{"compound": "monoclinic HfO2", "space_group": "P21/c, no. 14", "system": "H_O center, O site with CN = 3, q = +1, excl. free-carrier scattering, direction-averaged", "method": "PBEsol (partly with r²SCAN force constants) + T-matrix and Boltzmann transport", "remark": "the same calculation in r2SCAN missed its lab check on dopants that give free carriers; the defect's scattering is probably a little low; the host's anharmonic force constants fit less well than usual", "number density of defects degrading the 300 K lattice thermal conductivity by 10% [cm^-3]": 1.4e+20}
{"compound": "dissociation of YCl3(CO) into YCl2(CO) and Cl in the gas phase", "method": "B2GP-PLYP-D3(BJ)//ωB97X-D3(BJ)", "remark": "not checked against measurements", "dissociation energy at 0 K [eV]": 5.15}
{"compound": "bare Ir(111)", "system": "O atom (bonded to 3 Ir of the surface) of reacted O3 (split into O2 (on Ir) and O (on Ir)), coverage 0.98 per nm²", "method": "r²SCAN ΔSCF on r²SCAN+rVV10 geometries", "remark": "not checked against measurements; other products may be lower", "shift in the oxygen 1s binding energy with respect to oxygen bonded to oxygen in gaseous O3, once the adsorbate-free surface's work function is added [eV]": -6.05, "initial-state component of the O 1s binding-energy shift with respect to O bonded to one other O in the free O3 molecule (vacuum-referenced by adding the adsorbate-free surface's work function) [eV]": -0.74, "final-state contribution to the O 1s core-level shift relative to O bonded to O in gas-phase O3 after adding the work function of the adsorbate-free surface [eV]": -5.31}
{"compound": "aqueous cleavage of the Si-B bond of Si(OH)3-BH3⁻ (a cluster model of boron-doped silicon) by OH⁻", "system": "3 further explicit waters, etchant at 1 mol/L, a second alternative to the lowest path found, direct path with no adduct", "method": "LC-ωPBE-D3(BJ)/SMD//B3LYP-D4", "remark": "this method missed its lab check; continuum solvation is poor at so high a charge", "Gibbs free energy barrier at 25 °C (largest rise from the reactants or any preceding minimum) [kJ/mol]": 160.6}
{"compound": "NH3* → NH2* + H* on Mo(110) already carrying 1.8 × 10¹⁴ CH2CHCH2/cm²", "system": "periodic surface cell of 1.12 square nanometres", "method": "harmonic transition-state theory on RPBE//rev-vdW-DF2", "remark": "any barrier to entering the layer is left out", "log10(reaction probability per collision from the gas) at 300 °C, site blocking by the layer ignored": -5.0}
{"compound": "gas-phase reaction TeMe(iBu) → TeMe + iBu", "method": "a collision-limit estimate on CCSD(T)//PBE0-D3(BJ)", "remark": "not checked against measurements; spin-orbit coupling is treated only roughly", "log10(k∞,max/s⁻¹) at 200 °C": -5.2, "log10(k∞,max/s⁻¹) at 300 °C": -0.9, "log10(k∞,max/s⁻¹) at 400 °C": 2.1}
{"compound": "dissociation of an isolated GaHFCl molecule into GaHF and Cl⁻ upon capture of a free electron", "method": "CCSD(T)//ωB97X-D3(BJ)", "remark": "not checked against measurements", "thermodynamic threshold energy at 0 K [eV]": 0.85}
{"compound": "Cl occupying the oxygen site in amorphous 5:1:6 In-Ga-Zn oxide", "method": "r²SCAN", "remark": "a learned potential made the glass; not checked against measurements", "standard deviation across sites of the reaction energy ΔE for V_O (q = 0) + ½Cl2 → filled vacancy (q = +1) at EF = E_CBM [eV]": 0.49, "standard deviation across sites of the reaction energy ΔE for V_O (q = +2) + ½Cl2 → filled vacancy (q = +1) at EF = E_CBM [eV]": 0.25}
{"compound": "In_2/α-cristobalite SiO2(101) with 4.9 single Si–OH groups per nm²", "system": "best structure from the search, no reaction with the substrate", "method": "r²SCAN+rVV10", "remark": "this method missed its lab check", "binding energy per atom relative to isolated adatoms (positive = bound) [eV]": 0.40, "dissociation energy for loss of one atom as an isolated adatom [eV]": 0.80, "Eb/n relative to isolated gas-phase atoms (positive = bound) [eV]": 1.08}
{"compound": "reaction Rh(acac)(cod)* → Rh(cod)* + acac* on Rh(111) precovered with 3.8 NH per nm²", "system": "1.57 nm² cell, acac: acetylacetonate, cod: 1,5-cyclooctadiene", "method": "optB88-vdW//rev-vdW-DF2", "remark": "the same calculation in rev-vdW-DF2 missed its lab check on clean surfaces' barriers; any barrier to entering the layer is left out; DFT didn't follow the whole path", "apparent activation energy relative to the gas-phase reactant [eV]": -1.66}
{"compound": "gas-phase dissociative ionization e⁻ + 2-C5F8 → CF3CCCF2CF2⁺ + F + 2 e⁻", "system": "parent molecule: octafluoro-2-pentyne", "method": "ωB97M-V//ωB97X-D3(BJ)", "thermodynamic threshold energy at 0 K [eV]": 14.19}
{"compound": "adlayer of atomic Si on Mo/Si-terminated tetragonal MoSi2(110)", "system": "periodic surface cell of 1.25 square nanometres", "method": "rev-vdW-DF2", "remark": "at best metastable in rev-vdW-DF2", "WF at 15.2 per nm² [eV]": 4.41, "average net Bader charge on each adsorbate at 15.2 nm^-2 [e]": -0.01, "WF at 16.0 per nm² [eV]": 4.27, "average net Bader charge on each adsorbate at 16.0 nm^-2 [e]": -0.02, "WF at 16.8 per nm² [eV]": 4.23, "average net Bader charge on each adsorbate at 16.8 nm^-2 [e]": -0.02}